{"formula": "orthorhombic Hf2TiFe4Ge4", "sg": "Immm, no. 71", "xc": "r2SCAN meta-GGA", "net spin moment [Bohr magnetons per atom]": 0.74}
{"formula": "tetragonal CoCu4Ag4", "sg": "I4/mmm, no. 139", "xc": "r2SCAN+rVV10", "remark": "not the ground state", "net spin moment [Bohr magnetons per atom]": 0.22}
{"formula": "MgSb2O6", "sg": "P-421m", "xc": "DFT (PBEsol)", "wavenumber of the lowest-lying optical phonon at the Brillouin zone centre (negative if imaginary) [1/cm]": 98.74}
{"formula": "AuCuF6", "sg": "R-3", "xc": "r2SCAN+D3(BJ)", "remark": "doubtful: it includes the strain energy of another functional's geometry", "formation energy [eV atom⁻¹]": -1.24}
{"formula": "tetragonal Ba2OsP2", "sg": "I4/mmm, no. 139", "case": "at 4 GPa", "xc": "r2SCAN meta-GGA", "net spin moment [Bohr magnetons per atom]": 0.06}
{"formula": "CdHg3Zn4Se8", "sg": "P3m1", "case": "+0.8% biaxial strain in the (10-10) plane", "xc": "DFT (PBEsol)", "ΔE vs. the undeformed cell [meV per atom]": 0.836, "mean biaxial stress (tension positive) [GPa]": 0.664}
{"formula": "PbInN", "sg": "P4/nmm", "xc": "r2SCAN+rVV10", "D_calc [g/cm^3]": 9.249, "mean nearest-neighbour distance [Å]": 2.183, "length of lattice vector a [Å]": 3.899, "c-axis length [Å]": 7.938, "average distance from the Pb site to its 5 nearest neighbors [Å]": 2.671}
{"formula": "trigonal VSe2", "sg": "P-3m1, no. 164", "case": "spins ferromagnetic", "xc": "vdW-DF-C09", "N(E) within ~0.4 eV of E_F [states/eV per atom]": 0.637, "spin polarization P close to the Fermi level [%]": 7.45, "largest single-site spin moment (m_max) [μ_B]": 0.586}